Q: What does RPBE at r2SCAN's lattice give for the Sb–O complex (Sb_Si–O_i) in silicon (charge +1, C1 but nearly Cs symmetry, local vibrational mode: the highest of 2, an asymmetric Si-O-Si stretch)?
A: The harmonic vibrational frequency (64-site supercell, single k-point) is 1087 cm⁻¹.

Task: estimate the rev-vdW-DF2 result for the band of the O-H stretch of weakly hydrogen-bonded OH bonded to Si (the lower in wavenumber of 2 such; one mode per cell) at the reacting site before the step Hf-O-H* + ZrCl4 → Hf-O-ZrCl3* + HCl (earlier: HfCl4 binds at O-H and loses Cl as HCl, then H2O replaces the grafted group's Cl with OH, releasing HCl (three times)) on α-cristobalite SiO2(101) with 4.9 single silanols per nm² (1.6 nm² cell) (remark: such values missed their lab check in r2SCAN+rVV10).
Answer: harm. freq. 3530 cm⁻¹

Q: What does RPBE at r2SCAN's lattice give for a C interstitial defect (C_i) in β-silicon nitride [P63/m, #176] (charge +2, Cs symmetry, local vibrational mode: the 2nd highest of 2, in a phonon gap) (remark: its lab check passed, but had no case like this; the structure may be metastable in r2SCAN; may lie within the host's longitudinal optical band)?
A: The harm. freq. is 740 cm⁻¹.